Computed values

Mg-doped SiGe (F-43m, 6.25% of Ge sites substituted, 1.5×10²¹ cm⁻³), neutral dopants arranged periodically in an ordered alloy, fixed undoped r2SCAN cell, without spin-orbit interaction by TASK on r²SCAN geometries (remark: not checked against measurements) → shift on doping of the lowest level into which the valence band edge splits -0.828 eV, spectral weight of the lowest level into which the valence band edge splits 22 %, shift on doping of the second-lowest level into which the valence band edge splits 0.477 eV, spectral weight of the second-lowest level into which the valence band edge splits 75 %
AlAs (F-43m) with Cd replacing 3.12% of the Al atoms (6.8×10²⁰ cm⁻³), periodic dopants in the neutral charge state, lattice vectors of the r2SCAN-relaxed undoped host, spin-orbit effects omitted by r2SCAN (remark: not checked against measurements) → shift on doping of the lowest level into which the valence band edge splits -0.409 eV, spectral weight of the lowest level into which the valence band edge splits 16 %, shift on doping of the second-lowest level into which the valence band edge splits 0.142 eV, spectral weight of the second-lowest level into which the valence band edge splits 82 %
molybdenum-doped c-SrTiO3 (Pm-3m) (Mo on 12.5% of Ti sites, 2.1×10²¹ Mo atoms per cm³), periodic dopants in the neutral charge state, lattice vectors of the r2SCAN-relaxed undoped host, spin-orbit effects omitted by r2SCAN (remark: not checked against measurements; its carriers are neither clearly free nor bound) → shift on doping of the lowest level into which the valence band edge splits (majority spin) -0.254 eV, spectral weight of the lowest level into which the valence band edge splits (majority spin) 23 %, shift on doping of the second-lowest level into which the valence band edge splits (majority spin) -0.084 eV, spectral weight of the second-lowest level into which the valence band edge splits (majority spin) 76 %
diamond (Fd-3m) with 1.56% of the C atoms replaced by Al (2.8×10²¹ cm⁻³), periodic dopants in the neutral charge state, lattice vectors of the r2SCAN-relaxed undoped host, spin-orbit effects omitted by LAK on r²SCAN geometries (remark: not checked against measurements; its carriers are neither clearly free nor bound; the valence band edge is ill-defined) → shift on doping of the lowest level into which the valence band edge splits (minority spin) -1.017 eV, spectral weight of the lowest level into which the valence band edge splits (minority spin) 31 %, shift on doping of the second-lowest level into which the valence band edge splits (minority spin) 0.641 eV, spectral weight of the second-lowest level into which the valence band edge splits (minority spin) 65 %
GaAs (F-43m) with Cl replacing 3.12% of the As atoms (6.9×10²⁰ cm⁻³), periodic dopants (q = 0, site sym. mm2), undoped r2SCAN cell, w/o SOC by TASK on r²SCAN geometries (remark: not checked against measurements) → shift on doping of the lowest level into which the valence band edge splits -0.117 eV, spectral weight of the lowest level into which the valence band edge splits 59 %, shift on doping of the second-lowest level into which the valence band edge splits 0.078 eV, spectral weight of the second-lowest level into which the valence band edge splits 29 %
wz-CdSe (P6_3mc) with Al substituting on 6.25% of the Cd sites, 1.1×10²¹ cm⁻³, regular array of uncharged dopant atoms, r2SCAN+rVV10-optimized cell of the undoped host, spin-orbit effects omitted by TASK on r²SCAN geometries (remark: not checked against measurements) → shift on doping of the lowest level into which the valence band edge splits -0.554 eV, spectral weight of the lowest level into which the valence band edge splits 8 %, shift on doping of the second-lowest level into which the valence band edge splits -0.064 eV, spectral weight of the second-lowest level into which the valence band edge splits 82 %
Ge-doped anatase TiO2 (I41/amd) with 3.12% of the Ti sites substituted (9.1×10²⁰ cm⁻³), periodic dopants in the neutral charge state, lattice vectors of the r2SCAN-relaxed undoped host, spin-orbit effects omitted by r2SCAN (remark: not checked against measurements) → shift on doping of the lowest level into which the valence band edge splits -0.071 eV, spectral weight of the lowest level into which the valence band edge splits 14 %, shift on doping of the second-lowest level into which the valence band edge splits 0.018 eV, spectral weight of the second-lowest level into which the valence band edge splits 85 %